Computed values

With r2SCAN+rVV10, we obtain for SiH2(NEt2)2 adsorbed on amorphous SiO2 with 4.1 Si-CH3 per nm² (intact molecule, surface coverage 0.69 nm^-2) (remark: one small patch, and a learned potential made the glass) a surface deformation energy of 0.02 eV, an adsorbate deformation energy of 0.03 eV, an interaction energy (E_int) of the distorted fragments, adsorbate and surface of -0.75 eV and a non-local van der Waals contribution to the adsorption energy of -0.60 eV.
Calculations on atomic Br adsorbed on bare α-Al2O3(0001) (coverage of 0.73 × 10¹⁴ cm⁻²) with r2SCAN+rVV10 yield a surface deformation energy of 1.05 eV, an interaction energy (E_int) of the distorted fragments, adsorbate and surface of -2.46 eV, a non-local van der Waals contribution to the adsorption energy of -0.12 eV, an adsorption-induced change in zero-point energy of 0.02 eV and a highest adsorbate harmonic frequency of 151 cm^-1.
Calculations on the Cl2/monoclinic HfO2(-111) adsorption system, bare surface (intact molecule, surface coverage 0.76 nm^-2) with r2SCAN+rVV10 (remark: at best metastable, as a reacted form is lower in r2SCAN+rVV10) yield a surface deformation energy of 0.10 eV, an adsorbate deformation energy of 0.05 eV, an interaction energy (E_int) of the distorted fragments, adsorbate and surface of -0.91 eV, a non-local van der Waals contribution to the adsorption energy of -0.25 eV, an adsorption-induced change in zero-point energy of 0.02 eV and a highest adsorbate harmonic frequency of 415 cm^-1.
With r2SCAN+rVV10, we obtain for SiH4 adsorbed on Si(111), with one F on each top Si atom (coverage 0.87 per nm², intact) (remark: an idealized termination) a surface deformation energy of 0.01 eV, an adsorbate deformation energy of 0.00 eV, an interaction energy (E_int) of the distorted fragments, adsorbate and surface of -0.14 eV, a non-local van der Waals contribution to the adsorption energy of -0.10 eV, an adsorption-induced change in zero-point energy of 0.03 eV and a highest adsorbate harmonic frequency of 2244 cm^-1.